Calculated properties

a-InGaZnO4 (6.9 OH/nm²), C atom (in C2H5; bonded to 2 H and C, and to Ga of the surface) of reacted AlEt3 (split into C4H10Al (on O) and C2H5 (on Ga)), coverage 0.86 per nm²
functional: PBEsol ΔSCF on r²SCAN+rVV10 geometries
remark: not checked against measurements; one small patch, and a learned potential made the glass; the surface is metastable, as it has a lower form; other products may be lower
ΔE_B(C 1s) with C bonded to 2 H, C and Al in gas-phase AlEt3 as zero: -0.60 eV